First-principles data

crystal; case; functional; remark; core-level Cl 2p3/2 binding energy (from the vacuum level of the adsorbate-free surface, calibrated to one measured line) [eV]
hydroxylated monoclinic HfO2(001) surface (7.6 bridging OH/nm²); "Cl atom (in Cl2Hf; bonded to Hf) of the adsorbed product of the step O-H* + O-HfCl3* → (O)2HfCl2* + HCl (earlier: HfCl4 binds at O-H and loses Cl as HCl), coverage 0.95 × 10¹⁴ cm⁻²"; PBEsol ΔSCF on r2SCAN+rVV10 geometries; "its lab check passed, but had no case like this; the product may have lower forms"; 203.71
chlorine-passivated Si(111) surface with one Cl per outermost Si atom; Cl atom (bonded to Si of the surface) of reacted ClF3 (split into Cl (on Si), 2 × F (on Si) and Cl2FSi (with Cl2Si from the slab, with no bond to the surface)), coverage 0.87 × 10¹⁴ cm⁻²; HSE06 ΔSCF on r2SCAN+rVV10 geometries; other products may be lower; 204.45